Calculated properties

DFT-LDA run on potassium silver zirconium selenide (KAg₃ZrSe₄) (P-43m, cubic) finished: effective mass of electrons = 0.25 m₀
BEEF-vdW run on iridium platinum germanide (Ir₃PtGe₄) (Pm, monoclinic), As at the Ge position (AsGe) (next to 4 Ir and 2 Pt), 1 out of 16 finished: N(E) within ~0.4 eV of EF = 0.318 states/eV per atom
r2SCAN meta-GGA run on strontium copper zinc silicide (Sr₂Cu₄ZnSi₃) (P-4m2, tetragonal), neutral Cu interstitial (Cuᵢ), supercell size: 30 atoms, reference: pure elements finished: formation energy E_f = 1.4 eV
r2SCAN meta-GGA run on A15 V₃Ge, Mg at the Ge position (Mg(Ge)), 1 out of 8 finished: lattice parameter a = 4.756 Å, mean dopant–neighbour distance over the 12 closest atoms = 2.733 Å, volumetric strain based on volume per atom = 1.250 %
HISS+SOC run on (100) intermetallic Ta₂Nb surface (I4/mmm, tetragonal), d_slab = 6.6 Å finished: calculated energy band gap = 0.0 eV
HSE06 hybrid DFT run on Na₂Nb₂Se₃S (P3m1, trigonal), neutral Se vacancy (VSe) (site 3 of 3), 32 atoms/cell finished: calculated widest DOS gap near the Fermi level EF = 0.785 eV, calculated energy of the lowest unoccupied state relative to the highest occupied state = 0.785 eV
r2SCAN meta-GGA run on Fe6Co, (11-20) film, about 10 Å thick ({321} on the underlying cubic axes), with Al for the outermost Fe finished: N(E) within ~0.2 eV of EF = 0.537 states/eV per atom, near-EF spin polarization = -36.77 %, largest local magnetic moment (spin contribution) = 2.883 μ_B
DFT-LDA run on palladium telluride (Pd₃Te₂) (Cmcm, orthorhombic), (100)-oriented surface, d_slab = 7.8 Å finished: work function φ = 5.0 eV